{"compound": "reaction AlH2(N(CH3)2)* → AlH(N(CH3)2)* + H* on Al-terminated θ-CuAl2(001)", "method": "harmonic transition-state theory on rev-vdW-DF2", "remark": "this method missed its lab check on barriers", "log10 of the forward rate coefficient in s⁻¹ at 200 °C": 5.4, "log10 of the forward rate coefficient in s⁻¹ at 300 °C": 6.7, "log10 of the forward rate coefficient in s⁻¹ at 400 °C": 7.7, "common logarithm of the rate constant of the back reaction in s⁻¹ per site, at 300 °C and unit coverages": 8.1, "log10 of the reaction probability per incident gas molecule at 300 °C": 0.0}